bare (110)-oriented tungsten surface, ordered monolayer of the amine C12H27N (R-NH2 → RNH2*, R = dodecyl), 3.54 molecules/nm², 1 per cell by optB88-vdW on rev-vdW-DF2 geometries (remark: this kind of calculation missed its lab check; such changes were mostly too negative; noisy by about 0.05 eV) -> ΔWF upon coating -2.60 eV
bare (111)-oriented copper surface, ordered monolayer of the phosphonic acid C12H27O3P (R-PO(OH)2 → RPO3H* + ½ H2, R = dodecyl), 5.21 molecules/nm², 2 per cell by BEEF-vdW on rev-vdW-DF2 geometries (remark: this kind of calculation missed its lab check; such changes were mostly too negative) -> ΔWF upon coating -0.91 eV
α-Al$_2$O$_3$ (surface orientation (0001), no adsorbates), ordered monolayer of the thiol C11H24S (R-SH → RS* + H*, R = undecyl, H* on a surface anion), 5.11 molecules/nm², 1 per cell by r2SCAN+rVV10 on rev-vdW-DF2 geometries (remark: this kind of calculation missed its lab check; such changes were mostly too negative) -> Φ$_{coated}$ − Φ$_{uncoated}$ (step in E$_{vac}$ at zero band bending) 0.64 eV
dimerized Si(100)-(2×1) with each dimer atom's dangling bond saturated by one H, ordered monolayer of the alkene C6H12 (Si-H* + R-CH=CH2 → Si-CH2CH2R*, R = butyl), 3.38 molecules/nm², 2 per cell by BEEF-vdW on rev-vdW-DF2 geometries (remark: this kind of calculation missed its lab check; such changes were mostly too negative) -> Φ$_{coated}$ − Φ$_{uncoated}$ (step in E$_{vac}$ at zero band bending) -0.70 eV
bare (111)-oriented gold surface, ordered monolayer of the carboxylic acid C13H26O2 (R-COOH → RCOO* + ½ H2, R = dodecyl), 4.58 molecules/nm², 1 per cell by rev-vdW-DF2 (remark: this kind of calculation missed its lab check; such changes were mostly too negative; without the herringbone reconstruction) -> ΔWF upon coating -0.89 eV
bare (110)-oriented molybdenum surface, ordered monolayer of the amine C10H6F17N (R-NH2 → RNH2*, R = 1H,1H,2H,2H-perfluorodecyl), 2.38 molecules/nm², 1 per cell by BEEF-vdW on rev-vdW-DF2 geometries (remark: this kind of calculation missed its lab check; such changes were mostly too negative) -> ΔWF upon coating -1.00 eV
bare Cu2O(111), ordered monolayer of the carboxylic acid C3H6O2 (R-COOH → RCOO* + H*, R = ethyl, H* on a surface anion), 3.23 molecules per nm², 1 per cell by rev-vdW-DF2 (remark: this kind of calculation missed its lab check; such changes were mostly too negative; a non-stoichiometric surface may be more stable; protons moved, so the layer isn't quite the equation's product; includes a rearrangement of the surface) -> Φ$_{coated}$ − Φ$_{uncoated}$ (step in E$_{vac}$ at zero band bending) -1.49 eV
OH-terminated α-cristobalite SiO$_2$(101) (single silanols, 4.9 nm⁻²), ordered monolayer of the silanetriol C12H12O3Si (O-H* + R-Si(OH)3 → O-Si(OH)2R* + H2O, R = biphenyl-4-yl), 4.9 molecules/nm², 2 per cell by optB88-vdW on rev-vdW-DF2 geometries (remark: this kind of calculation missed its lab check; such changes were mostly too negative; the silanes aren't cross-linked; includes a rearrangement of the surface) -> Φ$_{coated}$ − Φ$_{uncoated}$ (step in E$_{vac}$ at zero band bending) -0.70 eV
bare monoclinic HfO2(-111), ordered monolayer of the carboxylic acid C11H5F17O2 (R-COOH → RCOO* + H*, R = 1H,1H,2H,2H-perfluorodecyl, H* on a surface anion), 3.44 molecules per nm², 3 per cell by rev-vdW-DF2 (remark: this kind of calculation missed its lab check; such changes were mostly too negative) -> Φ$_{coated}$ − Φ$_{uncoated}$ (step in E$_{vac}$ at zero band bending) -0.48 eV
bare (0001)-oriented cobalt surface, ordered monolayer of the carboxylic acid C3H6O2 (R-COOH → RCOO* + ½ H2, R = ethyl), 4.76 molecules/nm², 1 per cell by optB88-vdW on rev-vdW-DF2 geometries (remark: this kind of calculation missed its lab check; such changes were mostly too negative; noisy by about 0.05 eV) -> ΔWF upon coating -1.57 eV
bare rutile TiO2(110), ordered monolayer of the phosphonic acid C12H27O3P (R-PO(OH)2 → RPO3H* + H*, R = dodecyl, H* on a surface anion), 2.61 molecules/nm², 1 per cell by BEEF-vdW on rev-vdW-DF2 geometries (remark: this kind of calculation missed its lab check; sensitive to the slab's thickness; such changes were mostly too negative) -> Φ$_{coated}$ − Φ$_{uncoated}$ (step in E$_{vac}$ at zero band bending) -1.09 eV
bare Ta(110), ordered monolayer of the thiol C6H6S (R-SH → RS* + ½ H2, R = phenyl), 4.35 molecules per nm², 2 per cell by rev-vdW-DF2 (remark: this kind of calculation missed its lab check; such changes were mostly too negative) -> ΔWF upon coating -2.09 eV
bare (0001)-oriented ruthenium surface, ordered monolayer of the phosphonic acid C6H7O3P (R-PO(OH)2 → RPO3* + H2, R = phenyl), 3.97 molecules/nm², 2 per cell by optB88-vdW on rev-vdW-DF2 geometries (remark: this kind of calculation missed its lab check; such changes were mostly too negative; noisy by about 0.05 eV) -> ΔWF upon coating -1.27 eV
unfunctionalized TiN(100), ordered monolayer of the phosphonic acid C8H19O3P (R-PO(OH)2 → RPO3* + H2, R = octyl), 3.74 molecules/nm², 1 per cell by BEEF-vdW on rev-vdW-DF2 geometries (remark: this kind of calculation missed its lab check; such changes were mostly too negative) -> ΔWF upon coating 0.82 eV
unmodified WO$_3$(001) in the monoclinic phase, ordered monolayer of the amine C10H6F17N (R-NH2 → RNH2*, R = 1H,1H,2H,2H-perfluorodecyl), 1.84 molecules/nm², 1 per cell by rev-vdW-DF2 (remark: this kind of calculation missed its lab check; such changes were mostly too negative) -> Φ$_{coated}$ − Φ$_{uncoated}$ (step in E$_{vac}$ at zero band bending) -0.51 eV
unmodified ZrO$_2$($\bar{1}$11) in the monoclinic phase, ordered monolayer of the carboxylic acid C9H18O2 (R-COOH → RCOO* + H*, R = octyl, H* on a surface anion), 4.51 molecules/nm², 2 per cell by rev-vdW-DF2 (remark: this kind of calculation missed its lab check; such changes were mostly too negative) -> Φ$_{coated}$ − Φ$_{uncoated}$ (step in E$_{vac}$ at zero band bending) -1.35 eV